LDA+SOC run on TaWSe2Te2 (space group P3m1) finished: calculated band gap Eg = 0.00 eV
LDA run on Ag4Zn2SnGeS8 (space group P1) finished: conduction-band effective mass = 0.11 m_e
r²SCAN+rVV10 run on Co4P4Se3S (space group R3) finished: volume per atom = 14.1 Å³ per atom
r²SCAN+D3(BJ)-ATM run on K2ThSnSeS3 (space group Pm) finished: average ε∞ = 5.560, mean long-wavelength refractive index = 2.358